First-principles data

formula; symmetry; case; method; remark; result; expt.
ScCu5Sn2; P4/mmm; neutral vacancy on the tin sublattice (12-fold site), pure-element reservoirs, 32-atom supercell; PET-OMAD-S (machine-learned potential); -; ΔEf 2.46 eV; -
La5YAg4; P4/mmm; (1 0 1)-oriented surface, d_slab = 11.0 Å; r²SCAN+rVV10+SOC; doubtful: it includes the strain energy of another functional's geometry; surface formation energy 1.16 J m-2; -
Pb2HfTiO6; Cm; neutral vacancy on the lead sublattice (site 1 of 2), pure-element reservoirs, 30-atom supercell; PBEsol; -; ΔEf 4.52 eV; -
TlNO2; P3_121; (10-10)-oriented surface, d_slab = 6.4 Å; HSE06; -; surface formation energy 0.06 J m-2; -
CeRh2Ge2; I4/mmm; -; r²SCAN; doubtful; "spin polarization ratio near the Fermi energy 31.57 %; maximum atom-resolved spin moment 0.801 μB"; ordered moment = 2.15 μB (for Ce)
Hf2WTiO8; C2; neutral vacancy on the hafnium sublattice, 36 atoms per supercell; r²SCAN; -; total magnetic moment per cell 0.006 μB; -
MgCuP; P6_3mc; (11-20)-oriented surface, d_slab = 7.9 Å; vdW-DF2; doubtful: it includes the strain energy of another functional's geometry; surface formation energy 0.35 J m-2; -
YCoC; P4_2/mmc; -; LDA; -; "D(E) averaged from about 0.4 eV below to about 0.4 eV above EF 0.696 states/eV per atom; spin polarization ratio near the Fermi energy -31.53 %; maximum atom-resolved spin moment 0.496 μB"; -
Zn2GaMg; P-1; -; HISS; -; cell volume per atom 17.0 Å³ per atom; -
Sc3Ir2Zn; P4/mmm; (1 1 0)-oriented surface, d_slab = 6.7 Å; HSE06; -; computed band-gap energy 0.00 eV; -
Ca2Mg3Y; P4/mmm; indium-for-magnesium substitution (14-fold site), site fraction 1/12; HSE06; -; D(E) averaged from about 0.4 eV below to about 0.4 eV above EF 0.671 states/eV per atom; -
MgAl2O4 spinel; Fd-3m; Pd substituting for Al, 1 in 16; AM05; -; "total magnetic moment per cell 0.998 μB; maximum atom-resolved spin moment 0.536 μB"; -